DFT-PBEsol run on Co2W [No. 71] finished: electronic density of states near the Fermi level (within about 0.2 eV) = 1.292 states/eV per atom, average Fermi velocity = 2.574 10⁵ m/s, spin polarization near the Fermi level = -28.66 %, maximum local spin moment = 0.455 μB
r2SCAN+D3(BJ) run on Au2Rb2SeS [No. 38] finished: calculated electronic band gap = 2.2 eV
DFT-HSE06 run on Al5Rh [No. 189] finished: cell volume per atom = 15 A^3/atom
DFT-r2SCAN run on B3N2P [No. 44], biaxially strained by +1.2% in the (100) plane finished: frequency of the lowest Γ-point optical mode (negative values denote imaginary frequencies) = 386.4 cm^-1
DFT-HSE06 run on Bi4Ir4Se3S [No. 146] finished: highest Γ-point phonon frequency of the simulation cell = 317.5 cm^-1, mixing energy relative to IrBiSe and IrBiS in the P213 structure = 7.691 meV/atom
DFT-r2SCAN run on Zn2Mg2S3Se [No. 160], at the lattice parameters of Cd2Zn2S3Se finished: nearest-neighbor distance averaged over all atoms = 2.444 Å, ⟨d⟩ from the Mg site to its 4 NNs = 2.486 Å
PET-OMat-S (machine-learned potential) run on PdTiZr [No. 129] (remark: doubtful: it relaxed to a cell whose proportions differ from the given one's by over 8%) finished: frequency of the lowest Γ-point optical mode (negative values denote imaginary frequencies) = 71.85 cm^-1
DFT-PBEsol run on Pt3Y2Si [No. 166] finished: electronic density of states near the Fermi level (within about 0.2 eV) = 0.392 states/eV per atom, Voigt–Reuss–Hill shear modulus = 81.42 GPa, Hill-averaged Young's modulus = 210.5 GPa, elastic stiffness c11 = 313.2 GPa, elastic stiffness c12 = 99.06 GPa, elastic stiffness c13 = 100.7 GPa
SCAN+rVV10 run on Sn2BiNaO6 [No. 44] finished: hole eff. mass (directional harmonic avg.) = 2.126 m_0
DFT (LDA) run on VAgLiKTe4 [No. 82] finished: cell volume per atom = 30 A^3/atom
DFT-PBEsol run on SbAlF6 [No. 148] finished: Voigt–Reuss–Hill shear modulus = 22.50 GPa, Hill-averaged Young's modulus = 45.25 GPa, elastic stiffness c11 = 40.67 GPa, elastic stiffness c12 = -16.19 GPa, elastic stiffness c13 = 14.42 GPa
GAM run on BiAgFr2Br2Cl4 [No. 139] (remark: doubtful: it includes the strain energy of another functional's geometry) finished: enthalpy of formation = -1.3 eV atom⁻¹